Simulation summary

K6AlTe4Cl [P6_3mc, hexagonal] by r²SCAN+rVV10 => theoretical bandgap energy 3.1 eV
magnesium tin germanide Mg6Sn2Ge [Immm, orthorhombic] by r²SCAN => ratio of bulk modulus to shear modulus 1.24, longitudinal wave speed cL 5.41 km s⁻¹, transverse acoustic velocity 3.38 km s⁻¹, average speed of sound 3.72 km s⁻¹, ΘD 382 K, theoretical minimum κL 0.81 W/(m·K)
lanthanum rhodium zinc arsenide La2Rh3ZnAs4 [P-4m2, tetragonal] by r²SCAN => occupation n_3d per Zn atom 10, barycentre of the filled part of the Zn 3d band referenced to the Fermi energy -7.93 eV, occupation n_4s per As atom 1.6, barycentre of the filled part of the As 4s band referenced to the Fermi energy -11.79 eV, occupation n_4p per As atom 3.6, barycentre of the filled part of the As 4p band referenced to the Fermi energy -4.08 eV
C14H18BrNOS [P2_1, monoclinic] by r²SCAN+rVV10 => theoretical bandgap energy 3.8 eV